| Compound | Symmetry | Case | Theory | Remark | Surface formation energy [J/m^2] |
|---|---|---|---|---|---|
| La3GeN | P4/mbm | (100) surface, 10.5 Å film | rev-vdW-DF2 | doubtful: it includes the strain energy of another functional's geometry | 0.88 |
| Ge2 Ni2 Sr1 | I4/mmm | (101) surface, film thickness 7.6 Å | r2SCAN+rVV10 | - | 1.22 |
| Ag1 Al3 Ti2 | P3m1 | (11-20) surface, film thickness 8.7 Å | rMS-RPBEl | doubtful: it includes the strain energy of another functional's geometry | 1.39 |
| Ni4 Pd1 | C2/m | (001) surface, film thickness 10.6 Å | MEAM (force field) | - | 2.00 |
| Mo1 Ru2 | P6_3/mmc | (0001) surface, film thickness 19.6 Å | HSEsol | doubtful: it includes the strain energy of another functional's geometry | 2.36 |
| Al5 Ba1 Pd2 | Immm | (100) surface, film thickness 10.4 Å | r2SCAN+rVV10 | - | 1.33 |
| Ag1 Bi1 Sr1 | P4/nmm | (001) surface, film thickness 7.5 Å | PET-OMAD-S (machine-learned potential) | - | 0.24 |
| Co4 Ni1 | C2/m | (100) surface, film thickness 7.1 Å | MEAM (force field) | - | 2.00 |